Calculated properties

substitutional lanthanum on an nickel site in a-Ni50Zr50, mean over sites by RPBE on r²SCAN geometries (remark: not checked against measurements; a learned potential made the glass; only 1 site gave a value; sites were chosen for an easy hop of the host's atom) => migration barrier into a neighboring Ni vacancy 0.08 eV
substitutional yttrium on an nickel site in a-Ni50Ta50, mean over sites by PBEsol on r²SCAN geometries (remark: not checked against measurements; a learned potential made the glass; only 1 site gave a value; sites were chosen for an easy hop of the host's atom) => migration barrier into a neighboring Ni vacancy 0.19 eV